Calculated properties

Crystal  Space group  Theory  Result
Ce3NiPt2Pb2Sn  Amm2, #38  DFT-r2SCAN  Pt 5d PDOS per atom integrated over occupied states 8.9; centre of gravity of the occupied Pt 5d states with respect to the Fermi energy -3.56 eV; Pb 6s PDOS per atom integrated over occupied states 1.5; centre of gravity of the occupied Pb 6s states with respect to the Fermi energy -8.97 eV; Pb 6p PDOS per atom integrated over occupied states 2.7; centre of gravity of the occupied Pb 6p states with respect to the Fermi energy -2.68 eV
YAuZnGa2  I-4m2, #119  DFT-r2SCAN  Ga 4s PDOS per atom integrated over occupied states 1.2; centre of gravity of the occupied Ga 4s states with respect to the Fermi energy -7.13 eV; Ga 4p PDOS per atom integrated over occupied states 2.8; centre of gravity of the occupied Ga 4p states with respect to the Fermi energy -3.14 eV
C13H11BrF3NO4  P-1, #2  r²SCAN+rVV10  C 2p PDOS per atom integrated over occupied states 2.5; occupied C 2p band center relative to the valence band maximum -5.01 eV; H 1s PDOS per atom integrated over occupied states 0.7; occupied H 1s band center relative to the valence band maximum -5.09 eV; O 2p PDOS per atom integrated over occupied states 4.5; occupied O 2p band center relative to the valence band maximum -3.89 eV
Er3NiGaS7  P6_3, #173  DFT-r2SCAN  Er 5d PDOS per atom integrated over occupied states 1.8; Ni 3d PDOS per atom integrated over occupied states 8.5; occupied Ni 3d band center relative to the valence band maximum -2.25 eV; Ga 4s PDOS per atom integrated over occupied states 0.9; occupied Ga 4s band center relative to the valence band maximum -7.95 eV; Ga 4p PDOS per atom integrated over occupied states 1.7
Y3Ga2Al3  Cmcm, #63  DFT-r2SCAN  Y 4d PDOS per atom integrated over occupied states 2.1; centre of gravity of the occupied Y 4d states with respect to the Fermi energy -1.87 eV; Ga 4s PDOS per atom integrated over occupied states 1.0; centre of gravity of the occupied Ga 4s states with respect to the Fermi energy -7.04 eV; Ga 4p PDOS per atom integrated over occupied states 2.4; centre of gravity of the occupied Ga 4p states with respect to the Fermi energy -2.89 eV
Co2Ti3Nb(PO4)6  R3, #146  r²SCAN+U  P 3p PDOS per atom integrated over occupied states 1.0; occupied P 3p band center relative to the valence band maximum -7.79 eV; O 2p PDOS per atom integrated over occupied states 5.0; occupied O 2p band center relative to the valence band maximum -5.55 eV
Tl5Br4Cl  Immm  r²SCAN+rVV10  Tl 6s PDOS per atom integrated over occupied states 1.9; occupied Tl 6s band center relative to the valence band maximum -3.90 eV; Tl 6p PDOS per atom integrated over occupied states 0.8; Br 4p PDOS per atom integrated over occupied states 5.4; occupied Br 4p band center relative to the valence band maximum -2.06 eV; Cl 3p PDOS per atom integrated over occupied states 5.4
AgAsO2  C2, #5  DFT-r2SCAN  Ag 4d PDOS per atom integrated over occupied states 9.9; occupied Ag 4d band center relative to the valence band maximum -2.60 eV; As 4s PDOS per atom integrated over occupied states 1.2; occupied As 4s band center relative to the valence band maximum -8.70 eV; As 4p PDOS per atom integrated over occupied states 1.8; occupied As 4p band center relative to the valence band maximum -5.16 eV
Tl3PuSb2Te6  C2/m  r²SCAN+rVV10  Sb 5s PDOS per atom integrated over occupied states 1.9; occupied Sb 5s band center relative to the valence band maximum -8.70 eV; Sb 5p PDOS per atom integrated over occupied states 2.6; Te 5s PDOS per atom integrated over occupied states 1.7; occupied Te 5s band center relative to the valence band maximum -10.90 eV; Te 5p PDOS per atom integrated over occupied states 4.3
CaV2O6  Pmn21  DFT-r2SCAN  V 3d PDOS per atom integrated over occupied states 2.9; occupied V 3d band center relative to the valence band maximum -3.23 eV; O 2p PDOS per atom integrated over occupied states 4.8; occupied O 2p band center relative to the valence band maximum -2.23 eV
Ba3MnPuS6  R-3c, #167  r²SCAN+rVV10  Ba 5p PDOS per atom integrated over occupied states 6.0; centre of gravity of the occupied Ba 5p states with respect to the Fermi energy -12.85 eV; Mn 3d PDOS per atom integrated over occupied states 5.3; centre of gravity of the occupied Mn 3d states with respect to the Fermi energy -3.19 eV; Pu 6d PDOS per atom integrated over occupied states 2.4; Pu 5f PDOS per atom integrated over occupied states 5.1
MgNiGe2O6  C2/c, #15  r²SCAN+U  Ni 3d PDOS per atom integrated over occupied states 8.2; occupied Ni 3d band center relative to the valence band maximum -2.15 eV; Ge 4s PDOS per atom integrated over occupied states 0.5; occupied Ge 4s band center relative to the valence band maximum -7.88 eV; Ge 4p PDOS per atom integrated over occupied states 1.0; occupied Ge 4p band center relative to the valence band maximum -4.80 eV
ordered Ta0.25Nb0.75Te2  P-6m2, #187  r²SCAN+rVV10  Te 5p PDOS per atom integrated over occupied states 4.2; centre of gravity of the occupied Te 5p states with respect to the Fermi energy -2.83 eV
Na3RuBr7  Cm, #8  r²SCAN+rVV10  Ru 4d PDOS per atom integrated over occupied states 6.5; occupied Ru 4d band center relative to the valence band maximum -3.15 eV; Br 4p PDOS per atom integrated over occupied states 5.4; occupied Br 4p band center relative to the valence band maximum -2.06 eV
C10H8N4I4  P-1, #2  r²SCAN+rVV10  C 2p PDOS per atom integrated over occupied states 2.7; occupied C 2p band center relative to the valence band maximum -5.64 eV; H 1s PDOS per atom integrated over occupied states 0.7; occupied H 1s band center relative to the valence band maximum -6.49 eV; N 2p PDOS per atom integrated over occupied states 3.3; occupied N 2p band center relative to the valence band maximum -5.06 eV
AuGeP  R3m, #160  DFT-r2SCAN  Au 5d PDOS per atom integrated over occupied states 9.7; occupied Au 5d band center relative to the valence band maximum -2.94 eV; Ge 4s PDOS per atom integrated over occupied states 1.4; occupied Ge 4s band center relative to the valence band maximum -8.41 eV; Ge 4p PDOS per atom integrated over occupied states 2.6; occupied Ge 4p band center relative to the valence band maximum -3.57 eV
Li4BeF6  Cc, #9  DFT-r2SCAN  F 2p PDOS per atom integrated over occupied states 5.8; occupied F 2p band center relative to the valence band maximum -1.10 eV
Nb2RhSi2  C2/m, #12  DFT-r2SCAN  Nb 4d PDOS per atom integrated over occupied states 4.3; centre of gravity of the occupied Nb 4d states with respect to the Fermi energy -2.57 eV; Rh 4d PDOS per atom integrated over occupied states 8.4; centre of gravity of the occupied Rh 4d states with respect to the Fermi energy -3.62 eV; Si 3p PDOS per atom integrated over occupied states 2.8; centre of gravity of the occupied Si 3p states with respect to the Fermi energy -4.20 eV
Pd(NO3)2·2H2O  P2_1/c, #14  r²SCAN+rVV10  O 2p PDOS per atom integrated over occupied states 4.6; occupied O 2p band center relative to the valence band maximum -4.61 eV
ordered NBr0.5Cl0.5  C2/c, #15  r²SCAN+rVV10  N 2p PDOS per atom integrated over occupied states 3.0; occupied N 2p band center relative to the valence band maximum -5.05 eV; Br 4p PDOS per atom integrated over occupied states 4.8; occupied Br 4p band center relative to the valence band maximum -1.91 eV; Cl 3p PDOS per atom integrated over occupied states 5.0; occupied Cl 3p band center relative to the valence band maximum -2.83 eV
Ba6Zn2In  Immm  DFT-r2SCAN  Ba 5p PDOS per atom integrated over occupied states 6.0; centre of gravity of the occupied Ba 5p states with respect to the Fermi energy -14.49 eV; Zn 3d PDOS per atom integrated over occupied states 10; centre of gravity of the occupied Zn 3d states with respect to the Fermi energy -7.25 eV; In 5s PDOS per atom integrated over occupied states 1.7; centre of gravity of the occupied In 5s states with respect to the Fermi energy -4.82 eV
NiSbP  P2_1/c, #14  DFT-r2SCAN  P 3p PDOS per atom integrated over occupied states 3.6; centre of gravity of the occupied P 3p states with respect to the Fermi energy -3.95 eV
RuPd4Zn5  Pmmm, #47  DFT-r2SCAN  Ru 4d PDOS per atom integrated over occupied states 7.8; centre of gravity of the occupied Ru 4d states with respect to the Fermi energy -1.96 eV; Pd 4d PDOS per atom integrated over occupied states 9.6; centre of gravity of the occupied Pd 4d states with respect to the Fermi energy -3.33 eV; Zn 3d PDOS per atom integrated over occupied states 10; centre of gravity of the occupied Zn 3d states with respect to the Fermi energy -7.35 eV
C2H6N8O5  P-1  r²SCAN+rVV10  N 2p PDOS per atom integrated over occupied states 2.8; occupied N 2p band center relative to the valence band maximum -5.40 eV